DFT results

Q: What does ωB97M-V//r2SCAN+rVV10 give for the ligand transfer F* + GaCl3 → Cl* + GaFCl2, which hands Cl to a top Al atom (originally bonded to 5 F) on α-AlF3(01-12) at its fivefold-coordinated site (lateral cell area of 1.92 nm²) (remark: not checked against measurements; the ligand ends on another atom)?
A: The reaction energy (from the most strongly bound state found to the separated products) is 2.67 eV.

Task: estimate the r2SCAN molecular dynamics result for the recoil ejection of AlF from the surface of fluorinated α-Al2O3(1-102), with 8.2 terminal F and 8.2 bridging F per nm² (kick along the outward normal to the group AlF as a whole with ligands that it shared with its neighbours, which has 5 Al-O and 2 F-Al bonds to the surface and whose Al lies 3.19 Å below the highest atom, 1.22 nm² cell at 0 K, one trajectory after a recoil of 21.16 eV, the departing fragment being the kicked atoms with any ligands that hung on them, less any that have broken away).
Answer: rise of the departing fragment (at 5.82 fs) 0.53 Å, rise of the departing fragment (at 12.35 fs) 1.06 Å, rise of the departing fragment (at 20 fs) 1.57 Å, rise of the departing fragment (at 28.07 fs) 2.03 Å, rise of the departing fragment (at 37.5 fs) 2.52 Å and rise of the departing fragment (at 47.71 fs) 3.02 Å

Task: estimate the DD-PBE0 on r2SCAN geometries result for Ir_i in amorphous La2O3 (lowest-energy site per supercell, averaged over supercells) (remark: not checked against measurements; a learned potential made the glass; charge or spin leaves the guest in some cells).
Answer: transition level above valence band (+1/0) 3.59 eV

Task: estimate the r²SCAN result for an O atom (bonded to 3 In; 3.11 Å from the defect) (the lower in shift of 2 such) at an O vacancy with one H 2.6 Å away (charge -1; as H on metal; the missing O was bonded to 1 In, 1 Ga and 1 Zn; the metals nearest to the vacant site are In at 1.5 Å, Ga at 1.6 Å, Ga at 2.6 Å, Ga at 3.5 Å and Ga at 3.6 Å) in InGaZnO4 in the amorphous phase (remark: not checked against measurements; a learned potential made the glass; the structure isn't a minimum in HSE06; metals trap two of the electrons, and in HSE06 such forms are almost never as stable as charge +1; without the cell's charged background, about 0.2 eV higher per unit of positive charge; with the core hole its sign may differ).
Answer: initial-state O 1s binding-energy shift (relative to its element's mean in the defect-free film) -0.59 eV and initial-state O 1s binding-energy shift (relative to the same atom without the defect) -0.21 eV